First-principles data

Q: What does transition-state theory on rev-vdW-DF2//r²SCAN+rVV10 give for methylsilane adsorbed on pristine Ge(100) with tilted dimers in a p(2×2) arrangement (surface cell area 1.28 nm², p = 10 Pa) (remark: this method missed its lab check on desorption)?
A: The log₁₀ of the equilibrium fractional surface coverage of the undissociated molecule at 250 °C, reactions excluded is -7.8.

Task: estimate the transition-state theory on rev-vdW-DF2//r²SCAN+rVV10 result for tetrakis(dimethylamido)hafnium adsorbed on OH-functionalized 4H-SiC(0001) with one group on each top-layer Si atom (surface cell area 0.98 nm², p = 10 Pa) (remark: not checked against measurements; on the hexagonally stacked one of this polytype's two terraces).
Answer: log₁₀ of the equilibrium fractional surface coverage of the undissociated molecule at 250 °C, reactions excluded -12.2